DFT results

At the DFT-PBEsol level, the (11-20) surface plane of trigonal CdZn2Te3 [P3m1] (d_slab = 6.7 Å) shows a valence band maximum below the vacuum level of 5.32 eV. At the DFT-PBEsol level, the (11-20) surface plane of trigonal CdHgSTe [P3m1] (d_slab = 4.4 Å) shows a valence band maximum below the vacuum level of 5.59 eV. According to r2SCAN+D3(BJ), a freestanding sheet of Pb3GeI8 has a valence band maximum below the vacuum level of 6.35 eV. At the HSE06@PBE level, the (001) surface plane of thenardite (Na2SO4) (d_slab = 12.5 Å) shows a valence band maximum below the vacuum level of 8.37 eV.